DFT results

aqueous-phase Si-N cleavage by HF + HCl in Si(NH₂)₃-N(SiH₃)₂ (SiN cluster model), associative route in 1 M pre-associated etchant with 3 extra explicit solvent waters by ωB97M-V/SMD//B3LYP-D4 (remark: this method missed its lab check; in ωB97M-V/SMD it lies below a neighboring minimum, so is no barrier from that side) -> Gibbs energy of the third transition state relative to the separated reactants (H transfer, 25 °C) -78.2 kJ/mol
HF-induced splitting of Si(OSiH₃)(OH)₂-OSiH₃ (SiO₂ model cluster) at its Si–O bond under aqueous conditions, 1 further explicit water, etchant at 1 mol/L, associative path by ωB97M-V/C-PCM//B3LYP-D4 (remark: this method missed its lab check; in ωB97M-V/SMD it lies below a neighboring minimum, so is no barrier from that side) -> Gibbs energy of the third transition state relative to the separated reactants (Si-O breaks, 25 °C) 37.5 kJ/mol
the aqueous cleavage of the Si-N bond of Si(NH2)2(OH)-NHSiH3 (a cluster model of silicon nitride) by water (helped by F⁻), 3 further explicit waters, etchant at 1 mol/L, associative path by ωB97M-V/C-PCM//B3LYP-D4 (remark: this method missed its lab check; in ωB97M-V/SMD it lies below a neighboring minimum, so is no barrier from that side) -> Gibbs energy of the third transition state relative to the separated reactants (H transfer, 25 °C) 62.0 kJ/mol, Gibbs energy of the fourth transition state relative to the separated reactants (H transfer, 25 °C) 61.5 kJ/mol
Si(NH₂)-NH + F⁻ reaction (aq, Si–N cleavage, corner site of the Si₄(NH)₆ cage model of silicon nitride, other corners bearing H), 1 M etchant, 3 more waters treated explicitly, associative channel by r2SCAN-D4/SMD//B3LYP-D4 (remark: this method missed its lab check; in ωB97M-V/SMD it lies below a neighboring minimum, so is no barrier from that side) -> Gibbs energy of the third transition state relative to the separated reactants (Si-N breaks, 25 °C) 29.8 kJ/mol
cleavage of the Si–N bond by aqueous F⁻ in the Si(CH₂SiH₃)(OH)₂-NHSiH₃ cluster model of SiCN, 1 M etchant, 3 more waters treated explicitly, associative channel by ωB97M-V/SMD//B3LYP-D4 (remark: this method missed its lab check; in ωB97M-V/SMD it lies below a neighboring minimum, so is no barrier from that side) -> Gibbs energy of the third transition state relative to the separated reactants (Si-N breaks and H transfer, 25 °C) 62.0 kJ/mol
the aqueous cleavage of the Si-N bond of Si(NHSiH3)(OSiH3)(OH)-NHSiH3 (a cluster model of silicon oxynitride) by HF2⁻, 3 further explicit waters, etchant at 1 mol/L, associative path by PBE0-D3(BJ)/SMD//B3LYP-D4 (remark: this method missed its lab check) -> Gibbs energy of the third transition state relative to the separated reactants (Si-N breaks, 25 °C) 18.3 kJ/mol, Gibbs energy of the product complex relative to the separated reactants (25 °C) -18.3 kJ/mol
H₂SO₄-induced splitting of SiF₃-OSi(OH)₃ (SiO₂ model cluster) at its Si–O bond under aqueous conditions, associative route in 1 M pre-associated etchant with 3 extra explicit solvent waters by r2SCAN-D4/SMD//B3LYP-D4 (remark: this method missed its lab check; in ωB97M-V/SMD it lies below a neighboring minimum, so is no barrier from that side) -> Gibbs energy of the third transition state relative to the separated reactants (H transfer, 25 °C) 40.8 kJ/mol
reaction of OH⁻ with GeH(GeH₃)F-H (a germanium cluster model) in water that breaks the Ge–H bond, 1 M etchant, 3 more waters treated explicitly, associative channel by ωB97M-V/SMD//B3LYP-D4 (remark: this method missed its lab check; in ωB97M-V/SMD it lies below a neighboring minimum, so is no barrier from that side) -> Gibbs energy of the third transition state relative to the separated reactants (H transfer, 25 °C) 90.1 kJ/mol
Si–Si bond cleavage by water in the presence of aqueous F⁻ in the Si model cluster Si(SiH₃)F₂-SiH₃, 1 M etchant, 3 more waters treated explicitly, associative channel by DLPNO-CCSD(T)/CBS//B3LYP-D4 plus ωB97M-V/SMD solvation (remark: this method missed its lab check; in ωB97M-V/SMD it lies below a neighboring minimum, so is no barrier from that side) -> Gibbs energy of the third transition state relative to the separated reactants (H transfer, 25 °C) 48.2 kJ/mol
Si nitride Si-N bond cleavage by OH⁻ (Si(NHSiH₃)₃-NH₂ cluster, aqueous phase), 1 M etchant, 3 more waters treated explicitly, associative channel by DLPNO-CCSD(T)/CBS//B3LYP-D4 plus ωB97M-V/SMD solvation (remark: this method missed its lab check; in ωB97M-V/SMD it lies below a neighboring minimum, so is no barrier from that side) -> Gibbs energy of the third transition state relative to the separated reactants (Si-N breaks and H transfer, 25 °C) 17.6 kJ/mol
aqueous-phase scission of the silicon–nitrogen bond in Si(OH)₃-NHCH₃ (a molecular model for SiCN) by the OH⁻ ion, 1 M etchant, 3 more waters treated explicitly, associative channel by ωB97M-V/SMD//B3LYP-D4 (remark: this method missed its lab check; in ωB97M-V/SMD it lies below a neighboring minimum, so is no barrier from that side) -> Gibbs energy of the third transition state relative to the separated reactants (H transfer, 25 °C) -1.0 kJ/mol
the aqueous cleavage of the Si-C bond of Si(CH2SiH3)(OH)2-CH2SiH3 (a cluster model of SiC or SiCO) by HF, 3 further explicit waters, etchant at 1 mol/L, dissociative path by ωB97M-V/SMD//B3LYP-D4 (remark: this method missed its lab check; no saddle was found, so a constrained structure stands in for it) -> Gibbs energy of the third transition state relative to the separated reactants (Si-F forms and 3 H transfers, 25 °C) 131.4 kJ/mol
acid hydrolysis of the Si–C bond in the low-k organosilicate cluster model Si(CH₃)₂(OH)-CH₃ by aqueous H₃O⁺, 3 more waters included explicitly, 1 mol dm⁻³ etchant, proceeds dissociatively by LC-ωPBE-D3(BJ)/SMD//B3LYP-D4 (remark: this method missed its lab check; no saddle was found, so a constrained structure stands in for it; probably too high, as the hydronium must stay beside the bond) -> Gibbs energy of the third transition state relative to the separated reactants (Si-O forms and H transfer, 25 °C) 135.8 kJ/mol
the aqueous cleavage of the Ge-N bond of Ge(OH)3-NHGeH3 (a cluster model of germanium oxynitride) by F⁻, 3 further explicit waters, etchant at 1 mol/L, associative path by ωB97M-V/SMD//B3LYP-D4 (remark: this method missed its lab check; in ωB97M-V/SMD it lies below a neighboring minimum, so is no barrier from that side) -> Gibbs energy of the third transition state relative to the separated reactants (H transfer, 25 °C) 42.4 kJ/mol
HF-induced splitting of Ga(OH)₂(H₂O)-PH₂ (GaP model cluster) at its Ga–P bond under aqueous conditions, 2 additional explicit H₂O, etchant at 1 mol L⁻¹, path starting with binding of the new group at the metal center by r2SCAN-D4/SMD//B3LYP-D4 (remark: this method missed its lab check; in ωB97M-V/SMD it lies below a neighboring minimum, so is no barrier from that side; includes the metal's uptake of water; the metal may hold too few waters) -> Gibbs energy of the third transition state relative to the separated reactants (Ga-P breaks, 25 °C) -21.1 kJ/mol
acid-promoted hydrolysis of the Si–C linkage in Si(OH)₃–CH₂SiH₃ (model compound for SiC or SiCO) with aqueous H₃O⁺, 3 more waters included explicitly, 1 mol dm⁻³ etchant, proceeds dissociatively by DLPNO-CCSD(T)/CBS//B3LYP-D4 plus ωB97M-V/SMD solvation (remark: this method missed its lab check; in ωB97M-V/SMD it lies below a neighboring minimum, so is no barrier from that side; probably too high, as the hydronium must stay beside the bond) -> Gibbs energy of the third transition state relative to the separated reactants (H transfer, 25 °C) 139.1 kJ/mol
the aqueous cleavage of the Ge-O bond of Ge(OH)2F-OGe(OH)3 (a cluster model of GeO2) by acid hydrolysis with H3O⁺, 3 further explicit waters, etchant at 1 mol/L, associative path by r2SCAN-D4/SMD//B3LYP-D4 (remark: this method missed its lab check; in ωB97M-V/SMD it lies below a neighboring minimum, so is no barrier from that side; probably too high, as the hydronium must stay beside the bond) -> Gibbs energy of the third transition state relative to the separated reactants (H transfer, 25 °C) 23.4 kJ/mol
aqueous cleavage of the Si-O bond of Si(OH)-O at a corner of the prism Si6O9, on the edge between its two triangles, whose other corners bear H (a cluster model of SiO2) by HF2⁻, 1 M etchant, 3 more waters treated explicitly, associative channel by LC-ωPBE-D3(BJ)/SMD//B3LYP-D4 (remark: this method missed its lab check; in ωB97M-V/SMD it lies below a neighboring minimum, so is no barrier from that side) -> Gibbs energy of the third transition state relative to the separated reactants (Si-O breaks and H transfer, 25 °C) 49.8 kJ/mol
the aqueous cleavage of the Si-O bond of Si(OH)3-OH by NH2OH (by its O), 3 further explicit waters, etchant at 1 mol/L, associative path by ωB97M-V/C-PCM//B3LYP-D4 (remark: this method missed its lab check; in ωB97M-V/SMD it lies below a neighboring minimum, so is no barrier from that side) -> Gibbs energy of the third transition state relative to the separated reactants (Si-O breaks, 25 °C) 71.7 kJ/mol
the aqueous cleavage of the Si-N bond of Si(NH2)F2-N(SiH3)2 (a cluster model of silicon nitride) by F⁻, 3 further explicit waters, etchant at 1 mol/L, associative path by ωB97M-V/SMD//B3LYP-D4 (remark: this method missed its lab check; in ωB97M-V/SMD it lies below a neighboring minimum, so is no barrier from that side) -> Gibbs energy of the third transition state relative to the separated reactants (H transfer, 25 °C) 15.5 kJ/mol
the aqueous cleavage of the Si-Si bond of SiH(OH)-SiH2 in the ring SiH(OH)(SiH2)4 (a cluster model of amorphous silicon) by HF, 3 further explicit waters, etchant at 1 mol/L, associative path by ωB97M-V/SMD//B3LYP-D4 (remark: this method missed its lab check; in ωB97M-V/SMD it lies below a neighboring minimum, so is no barrier from that side) -> Gibbs energy of the third transition state relative to the separated reactants (H transfer, 25 °C) 49.2 kJ/mol
the aqueous cleavage of the Si-N bond of SiF3-NHSiH3 (a cluster model of silicon nitride) by OH⁻ with N(CH3)4⁺, 3 further explicit waters, etchant at 1 mol/L, its parts already together, associative path by LC-ωPBE-D3(BJ)/SMD//B3LYP-D4 (remark: this method missed its lab check; in ωB97M-V/SMD it lies below a neighboring minimum, so is no barrier from that side) -> Gibbs energy of the third transition state relative to the separated reactants (H transfer, 25 °C) -33.1 kJ/mol, Gibbs energy of the fourth transition state relative to the separated reactants (Si-N breaks, 25 °C) -36.2 kJ/mol
aqueous cleavage of the Ga-N bond of Ga(OH)2(H2O)-NHGa(OH)2(H2O) (a cluster model of GaN) by oxalic acid, 3 additional explicit H₂O, etchant at 1 mol L⁻¹, path starting with binding of the new group at the metal center by r2SCAN-D4/SMD//B3LYP-D4 (remark: this method missed its lab check; no saddle was found, so a constrained structure stands in for it; includes the metal's uptake of water; the metal may hold too few waters; forms with a further bridge, which can be much lower, were left out) -> Gibbs energy of the third transition state relative to the separated reactants (Ga-N breaks, 25 °C) -7.9 kJ/mol
rupture of the Si–N linkage of Si(OH)₃–NH₂ (a molecular model of silicon nitride) on reaction with the F⁻ ion in water, 1 M etchant, 2 more waters treated explicitly, associative channel by ωB97M-V/SMD//B3LYP-D4 (remark: this method missed its lab check; in ωB97M-V/SMD it lies below a neighboring minimum, so is no barrier from that side) -> Gibbs energy of the third transition state relative to the separated reactants (H transfer, 25 °C) 18.7 kJ/mol